TaW3C2N2 (space group Cm), uniaxially strained by +0.8% along [001] by r2SCAN -> atomic volume 10.5 Å3/atom
Ta2ReS6 (space group Cm) by r²SCAN+D3(BJ) -> DOS near EF (about ±0.2 eV) 0.355 states/eV per atom, arithmetic mean of the Voigt and Reuss shear moduli 38.01 GPa, E_Hill 93.60 GPa, νH 0.231
lanthanum indium sulfide (LaInS2) (space group R-3m) by HSE06 -> electron band mass 1.15 m_0
RuCo2CuAl4 intermetallic (space group I4/mmm), under biaxial strain of +1.5% in the (001) plane, other dimensions fixed by r2SCAN -> ⟨dNN⟩ 2.478 angstrom, minimum first-shell coordination distance d_min of Co 2.434 angstrom, largest Co–ligand distance in the first coordination shell 2.518 angstrom
cesium rubidium bismuth fluoride (Cs2RbBiF6) (space group Fm-3m) by BLYP -> E_f -2.90 eV per atom
Na3ClBr2 (space group P-3m1) by HSEsol+SOC -> C13 16.21 GPa, C33 37.83 GPa, C44 16.62 GPa, νH 0.255, polycrystalline longitudinal elastic wave velocity vl 3.740 km/s, polycrystalline transverse sound velocity 2.144 km/s
Rb2PdH6 (space group Fm-3m), -1% biaxial strain in the (001) plane by PBEsol (remark: doubtful) -> orientationally averaged effective hole mass (harmonic average) 3.086 m_0
ordered Ge0.75Sn0.25Se0.5Te0.5 (space group P4mm), uniaxially strained by -0.8% along [110] by r2SCAN -> E_strain 0.878 meV/atom, axial stress under uniaxial loading (tensile positive) -1.204 GPa
C9H6AuClN3PS3 (space group P-1), under 4 GPa pressure by r²SCAN+D3(BJ) -> orientationally averaged effective hole mass (harmonic average) 1.461 m_0
PdNiAu6 intermetallic (space group I4/mmm) by PBEsol -> atomic volume 15.9 Å3/atom
AgHg2ScSe2S2 (space group P1) by PET-OMAD-S (machine-learned potential) -> lowest optical-branch frequency at the BZ center (negative for an imaginary mode) 15.25 cm^-1
W3MoSi2 (space group Fmm2), +1% uniaxial strain along [100] by CHGNet 0.3.0 (machine-learned potential) -> atomic volume 14.7 Å3/atom
iron cobalt silicide (FeCoSi) (space group P63/mmc), lattice fixed to that of FeCoGa by PBEsol -> computed VBM–CBM gap 0.00 eV
hafnium tin molybdenum oxide (HfSnMo2O10) (space group P-1) by PBEsol (remark: doubtful) -> electron band mass 1.80 m_0
MnFe5Co2 (space group Pmmm) by MACE-MPA-0 (machine-learned potential) -> E_f 0.00 eV per atom
RuNi2Cu2 intermetallic (space group Imm2) by PBEsol+DMFT -> computed VBM–CBM gap 0.00 eV